H$_{5}$LuNiSr in P2$_{1}$/m, #11 by DFT (r2SCAN) → formation energy -0.56 eV per atom
Pt$_{2}$Tc in P$\bar{3}$m1, #164 by optB86b-vdW → density 18.12 g/cm³, energy above competing phases 85 meV/atom, states at Fermi level 1.12 per eV per atom